| formula | space group | case | theory | remark | result |
|---|---|---|---|---|---|
| CrAs₂Se₆ | R3 | lattice parameters set to CrP₂Se₆ values | r2SCAN+rVV10 | - | total magnetic moment per atom 0.2 Bohr magnetons per atom |
| CaSF | C2/m | - | SevenNet-0 (machine-learned potential) | - | E_f -2.5 eV atom⁻¹ |
| antimony selenide bromide (SbSeBr) | P3m1 | - | vdW-DF3-opt2 | - | E_f -0.6 eV atom⁻¹ |
| Sr₄TiGeO₈ | Cmmm | - | MACE-MPA-0 (machine-learned potential) | - | polycrystalline shear modulus in the Voigt-Reuss-Hill approximation 73.00 GPa; Young's modulus E in the Hill approximation 183.0 GPa; ν (Hill average) 0.253; isotropic aggregate VP 6.513 km/s; aggregate shear-wave velocity VS 3.744 km/s; elastic Debye temperature θD 518.1 K |
| β-krypton(II) fluoride | P4₂/mnm | - | HSE06+D3 | doubtful | CBM effective mass 1.35 m0 |
| LuSiO | R-3m | [11-20], [1-100] shear strain component = +1.12% | B3LYP | - | calculated Eg^dir 2.133 eV; strain-induced change in total energy 0.459 meV/atom; τ 0.781 GPa |
| HgAl4Sb4Te | R3m | - | r2SCAN | doubtful: it includes the strain energy of another functional's geometry | E_f -0.2 eV atom⁻¹ |
| Ni₉Al₂Si | P4/mmm | - | TM | - | calculated E_gap 0.0 eV |
| In₂AlN₃ | P3m1 | - | r2SCAN | - | average volume per atom 14 Å3/atom |
| UAgSb2 | P4/nmm | - | PBEsol | - | E_f -0.2 eV atom⁻¹ |
| CuAlO2 | I-42d | - | MACE-MPA-0 (machine-learned potential) | - | c11 135.8 GPa; c12 147.4 GPa; c13 115.8 GPa; c33 177.8 GPa; c44 50.85 GPa |
| ZnMn₂TiO₆ | R3 | +1.5% equibiaxial strain in (0001), other strain components zero | PBEsol | - | direction-averaged hole mass mh (harmonic mean) 1.527 m0; largest local magnetic moment (spin contribution) 3.857 μB; strain-induced change in total energy 6.073 meV/atom; half-trace of the in-plane stress tensor (compression negative) 6.387 GPa |
| Bi₂Pb₂O₇ | Fd-3m | - | HSE06 | - | calculated Eg^dir 3.210 eV |
| Ti₂GeN | P6₃/mmc | - | PBEsol | - | E_f -1.4 eV atom⁻¹ |
| Ga₂Al₄P₅As | Cm | under biaxial strain of +2% in the (001) plane | r2SCAN | - | CBM effective mass 0.37 m0 |
| MgCuSTe | P4/mmm | under 3 GPa pressure | HSE06 | - | calculated E_gap 0.0 eV |
| CoCr2TiSe6 | R3 | - | PET-OMat-S (machine-learned potential) | - | E_f -0.6 eV atom⁻¹ |
| CuGa₃As₂Se₂ | P-4m2 | - | MACE-MPA-0 (machine-learned potential) | - | c44 38.58 GPa; ν (Hill average) 0.294; isotropic aggregate VP 4.349 km/s; aggregate shear-wave velocity VS 2.348 km/s; elastic Debye temperature θD 273.4 K |
| Pb₂Mg₆Se₄Te₃S | Fmm2 | -3% equibiaxial strain in (001), other strain components zero | HSE06 | - | calculated Eg^dir 1.942 eV; strain-induced change in total energy 14.70 meV/atom; half-trace of the in-plane stress tensor (compression negative) -2.654 GPa |
| Ca₂Ir₄InGe₃ | P-4m2 | - | HSEsol | - | average volume per atom 18 Å3/atom |
| scheelite-type barium molybdate(VI) | - | uniaxial [100] strain of -3% | PBEsol | - | direction-averaged hole mass mh (harmonic mean) 2.795 m0; strain-induced change in total energy 2.436 meV/atom; uniaxial stress (tension positive) -1.486 GPa |
| CsLiTeBr4Cl2 | C2 | - | r2SCAN | - | CBM effective mass 1.73 m0 |
| Rb₂I₃BrF₂ | I4mm | - | HISS | - | CBM effective mass 0.42 m0 |
| Pt₆GeSi₂ | Fmmm | - | AM05 | - | near-Fermi-level density of states (DOS, window half-width ≈ 0.4 eV) 0.283 states/eV per atom |